HSE06 predicts that Sb diffusing interstitially in MgO (q = -1) has a migration barrier (in all three dimensions) of 0.77 eV.